DFT-r2SCAN run on Si dangling bond (backed by two O and one Si) with As in place of the Si near the interface of SiO2 on Si(110), 1.4 Å from interface 1 on the amorphous SiO2 side (remark: one site in one model; shallow levels aren't counted) finished: charge state stable for all Fermi levels in the Si band gap = 0.00 e